Simulation summary

## an O vacancy with added Cl near the interface of Al2O3 on cation-terminated In0.5Ga0.5As(001), 0.1 Å into the In0.5Ga0.5As from interface 1, the upper cation-terminated (001) face of In0.5Ga0.5As against Al2O3
HSE results
remark: one site in one model; includes a wider rearrangement of the stack; not checked against measurements
passivation reaction energy (negative if exothermic) exchanging atoms with Cl2 molecules (Fermi level at mid-gap of In0.5Ga0.5As): -1.26 eV
passivation reaction energy (negative if exothermic) from HCl, releasing 1/2 H2 (Fermi level at mid-gap of In0.5Ga0.5As): -0.28 eV